Relaxed structures from a DFT study of the gas-phase oxidative addition Pt(CH3)2(CO)2 + N2H4 → Pt(CH3)2(NH2)2(CO)2

They can include metastable forms and fragments. Learned potentials proposed many of the starting structures.

A free molecule (4 C, 10 H, 2 N, 2 O and 1 Pt atoms, singlet), relaxed in ωB97X-D3(BJ):
19
pbc="F F F"
Pt -0.25 -0.145 0.226
C 1.687 -0.383 1.032
H 1.696 -1.009 1.937
H 2.366 -0.842 0.297
H 2.076 0.61 1.3
C 0.628 0.019 -1.631
H -0.078 0.543 -2.29
H 0.887 -0.956 -2.069
H 1.548 0.613 -1.54
C -0.459 -2.062 -0.038
O -0.564 -3.163 -0.278
C -1.045 0.07 2.119
O -1.426 0.345 3.143
N -2.094 0.325 -0.687
H -2.887 -0.076 -0.192
H -2.129 -0.105 -1.607
N -0.042 1.851 0.425
H 0.851 2.142 0.041
H -0.766 2.221 -0.188
